[DD-PBE0 on HSE06 geometries] α-Al2O3 (space group R-3c), Cl–N defect pair (Cl_O–N_O), charge +1, spin 1/2, about C1 symmetry, nucleus: Al with 5 O at 1.85 to 2.00 Å and 1 N at 1.91 Å, 1.91 Å from the atom with the most spin (remark: the isotropic part lacks core polarization): ²⁷Al Fermi contact coupling A_iso = -22.6 MHz, b(²⁷Al) = (A∥ − A_iso)/2 = 1.82 MHz
[rev-vdW-DF2//r2SCAN+rVV10] (100) AgCl, reaction Ag* + PMe3(g) → Ag(PMe3)* at a top Ag atom (originally bonded to 4 Cl), 1.81 nm² surface cell (remark: not checked against measurements; the whole slab distorted, so it may not be the real surface): energy change on ligand uptake = -1.32 eV
[r2SCAN with HSE06 band edges] ordered Ga0.875Al0.125As (space group F-43m), In atom occupying an Al lattice site (In_Al), ordered alloy: only stable charge state q = 0.00 e
[r2SCAN+rVV10] Mg_4/β-Si3N4(0001) (bare surface), most favorable stacked or standing-up configuration (remark: an atom lies within the surface; the surface is metastable, as it has a lower form): shortest intracluster Mg–Mg distance = 3.08 Å, d_min to surface N = 2.04 Å, Hirshfeld net spin population N↑ − N↓ of the cluster = 0.0 μB, binding energy of the cluster to the surface, relative to the free cluster in the same frozen geometry (positive if bound) = 9.97 eV
[TASK] In on Al's site near the interface of amorphous Al2O3 on bixbyite In2O3(001), 1.7 Å into the amorphous Al2O3 from interface 1, at a site bonded to 4 O (remark: one site in one model; shallow levels aren't counted): energetically favored defect charge across the full bandgap of bixbyite In2O3 = 0.00 e
[RPBE//rev-vdW-DF2] Ru(cyclo[C(CH2CH2)CHCHCHCH]) adsorbed on Al/Ru-terminated RuAl(110) (remark: the same calculation in rev-vdW-DF2 missed its lab check): formation energy E_f with respect to solid ruthenium and gaseous CH4 and H2 = 8.65 eV
[LAK with a full core hole on r2SCAN geometries] a-In-Zn-O (cation ratio In:Zn = 1:5), O atom (neighbours Zn at 1.93 Å (which has 4 O), Zn at 2.04 Å (4 O), Zn at 2.07 Å (4 O), In at 2.18 Å (5 O)), defect-free, melt-quenched sample 3, broadened by 1 eV, energy scale aligned to the experimental peak of ZnO (remark: such values missed their lab check; a learned potential made the glass): X-ray absorption peak energy Ep (O K edge, 5th of 5 peaks) = 546.0 eV
[r2SCAN+rVV10//rev-vdW-DF2] HI on the (110) surface of molybdenum precovered with 1.7 C6H6 species per nm², surface cell area 1.75 nm² (remark: the same calculation in rev-vdW-DF2 missed its lab check on clean surfaces; an adsorbed state may be short-lived; the clean surface's cell may differ in width): change in adsorbate binding energy from the clean surface (positive = weakened, negative = strengthened) = 0.03 eV
[r2SCAN ΔSCF on r2SCAN+rVV10 geometries] bare Cu(111) surface, Al atom (in CH3Al; bonded to C, and to 3 Cu of the surface) of the adsorbed product of the step AlMe2* → AlMe* + Me* (earlier: AlMe3 monomer dissociates at its bond to Me), θ = 1.14 nm⁻² (remark: its lab check passed, but had no case like this; its calibration, in a metal, may not carry over; the product may have lower forms): binding energy of the Al 2p3/2 photoemission line (zero at the Fermi level, calibrated using one measured line) = 72.67 eV
[r²SCAN] wurtzite ZnO with Be on 8.33% of the cation sites, (0001) film at +3% biaxial strain, one quasi-random Zn44Be4O48 cell (remark: not checked against measurements): electromechanical coupling factor kt² = 15.7 %
[PBEsol ΔSCF on r2SCAN+rVV10 geometries] AlN(10-10) (clean surface), C atom (in C3H7O; bonded to 3 H and C; C-C 1.52 Å) of reacted iPrOH (split into C3H7O (on Al) and H (on N)), θ = 1.08 nm⁻² (remark: not checked against measurements; other products may be lower): C 1s chemical shift with respect to C bonded to 3 H and C in isopropyl alcohol vapor, averaged over 2 atoms = -1.15 eV
[HSE] ordered Hf0.5Zr0.5O2 (space group Pc), N in an interstitial position (N_i), total spin moment of 0 μB in the +3 charge state and 1 μB in the +2 charge state, with a metastable structure in the +3 charge state: trap level Et − Ev (2+/3+) = 1.14 eV, trap depth Ec − Et (2+/3+) = 4.47 eV
[RPBE on r2SCAN geometries] La_Ti in a-TiB2, sample mean, one value per site (remark: not checked against measurements; a learned potential made the glass; sites were chosen for an easy hop of the host's atom): activation barrier for a jump into an adjacent vacant Ti site = 0.69 eV
[r2SCAN-D4//ωB97X-D3(BJ)] gas-phase dissociative electron attachment e⁻ + LaH(OEt)2 → La(OEt)2 + H⁻ (remark: not checked against measurements): thermodynamic energy threshold E_thr at 0 K = 1.99 eV
[HSE] diamond cubic Si (space group Fd-3m), Pt–S defect pair (Pt_Si–S_Si), M_tot = 0 μ_B at q = +2, M_tot = 1 μ_B at q = +1 (remark: such values missed their lab check): Franck–Condon energy EFC in final charge state +2, from the ground-state geometry of initial charge state +1 = 0.12 eV, SHR in charge state +2, from the geometry of charge state +1 = 5.6, effective phonon energy ħΩ in charge state +2, along the +2/+1 configuration coordinate = 22 meV, Franck–Condon energy EFC in final charge state +1, from the ground-state geometry of initial charge state +2 = 0.12 eV, SHR in charge state +1, from the geometry of charge state +2 = 5.5, effective phonon energy ħΩ in charge state +1, along the +2/+1 configuration coordinate = 22 meV
[optB86b-vdW on r2SCAN geometries] TiSi2 (space group Cmcm), Sn migration by the vacancy mechanism, on Si's site, paired with a vacancy of Si, axes a < c < b (remark: not checked against measurements): binding energy of the solute–vacancy pair (positive values mean binding) = 0.38 eV
[optB88-vdW on rev-vdW-DF2 geometries] bare (10-10)-oriented GaN surface, ordered monolayer of the carboxylic acid C12H22O2 (R-COOH → RCOO* + H*, R = undec-10-enyl, H* on a surface anion), coverage 4.06 molecules nm⁻², 2 per surface cell (remark: this kind of calculation missed its lab check; such changes were mostly too negative): coating-induced work function change Δφ from the vacuum level shift under flat-band conditions = -0.70 eV
[binary-encounter-Bethe (BEB) theory on Hartree-Fock orbitals with an ωB97M-V threshold] gaseous GaMe(iBu), name: isobutyl(methyl)gallium (remark: this method missed its lab check): peak electron-impact total ionization cross section (TICS) = 17.2 Å²
[PBEsol on r2SCAN geometries] excess Cu atom in a SiC:H dielectric with 42% H, charge state +1, averaged over cells (remark: not checked against measurements; the glass is a bond-switching model): overall barrier to travel 10 Å from the most stable position = 1.37 eV
[transition-state theory with Eckart tunneling on PBE0-D3(BJ)//ωB97X-D3(BJ)] the gas-phase ligand exchange TaI5 + SiH(CH3)3 → TaHI4 + SiI(CH3)3 (remark: not checked against measurements): decadic logarithm of the reaction rate constant in cm³ per molecule per second at 100 °C in the high-pressure limit = -20.1, decadic logarithm of the reaction rate constant in cm³ per molecule per second at 200 °C in the high-pressure limit = -19.1, decadic logarithm of the reaction rate constant in cm³ per molecule per second at 300 °C in the high-pressure limit = -18.4, decadic logarithm of the reaction rate constant in cm³ per molecule per second at 400 °C in the high-pressure limit = -17.9
[ωB97M-V//ωB97X-D3(BJ)] gas-phase reaction MoCp2 + Si(OH)2(OSiH3)2 → MoH(OSi(OH)(OSiH3)2)Cp2, second reactant: a molecular model of a geminal silanol; surface modeled: silica (remark: not checked against measurements): ΔrH(298 K) = -119.3 kJ/mol, Gibbs free energy change for the reaction at 100 °C and 1 bar = -33.4 kJ/mol, Gibbs free energy change for the reaction at 200 °C and 1 bar = -10.6 kJ/mol, Gibbs free energy change for the reaction at 300 °C and 1 bar = 12.1 kJ/mol, Gibbs free energy change for the reaction at 400 °C and 1 bar = 34.6 kJ/mol
[ωB97M-V/C-PCM//B3LYP-D4 with no outer waters and a literature proton hydration energy] Pb(C4H5O6)(H2O)4+ = Pb(C4H4O6)(H2O) + 3 H2O + H+ (aqueous), ligand, in any protonation state: L-tartrate (remark: the same calculation in ωB97M-V/SMD missed its lab check): −log₁₀ Ka (T = 25 °C) = -3.1
[DLPNO-CCSD(T)/CBS//B3LYP-D4 plus ωB97M-V/SMD solvation] aqueous oxidation of the Si-B bond of SiH2(OH)-BH3⁻ (a cluster model of boron-doped silicon) by H2O2 with HF, microsolvated by 3 additional waters, 1 M etchant with its components preassociated, oxidation in a single step (remark: this method missed its lab check; another of the molecules may react from a side branch more easily; B3LYP-D4 and ωB97M-V disagree, so the saddle may be misplaced): maximum Gibbs energy rise from the reactants or any minimum to a later transition state at 25 °C = 110.4 kJ/mol, log10 of the reaction rate per bond in 1/s from the Eyring equation at 25 °C with the preassociated etchant complex at 1 M = -6.6
[LAK on r2SCAN geometries] a-In-Ga-O (cation ratio In:Ga = 2:1), O atom (neighbours Ga at 1.89 Å (which has 5 O), In at 2.18 Å (6 O), In at 2.24 Å (5 O), In at 2.26 Å (6 O); 3.58 Å from the defect) at an O vacancy holding one H (charge 0; as H on metal; the missing O was bonded to 2 In and 2 Ga; nearest metals In at 1.8 Å, Ga at 2.1 Å, In at 2.5 Å, Ga at 2.9 Å and In at 3.0 Å) (remark: not checked against measurements; a learned potential made the glass; it may ionize in a larger cell; this form is never the stable one in HSE06): ¹⁷O isotropic hyperfine coupling constant = -49.6 MHz, ¹⁷O hyperfine coupling Axx (smallest-magnitude principal value) = -40.4 MHz, principal ¹⁷O HFCC (middle in magnitude) = -40.5 MHz, ¹⁷O hyperfine tensor eigenvalue of greatest magnitude = -67.9 MHz